Formula & Space group & Method & Result \\
\hline
tetragonal SrPt2GaSi & P4/nmm & DFT (r2SCAN) & enthalpy of formation -0.94 eV per atom \\
HfTi2O & Cmmm & DFT (r2SCAN) & NN Ti–O separation 2.08 Å; NN Hf–O separation 2.31 Å \\
Ca2Ag7Al12 & P-6 & DFT (r2SCAN) & electronic DOS at the Fermi energy 0.31 per eV per atom \\
Co3Ni3Pt & P63/m & DFT (r2SCAN) & electronic DOS at the Fermi energy 0.89 per eV per atom \\